Simulation summary

- Ni diffusion along the symmetric tilt grain boundary of hcp Ru with boundary plane (11-24) and tilt axis [1-100]: RPBE (remark: the same calculation in r2SCAN missed its lab check) segregation energy referenced to the solute's lowest-energy site in bulk Ru (negative values favor segregation) -0.34 eV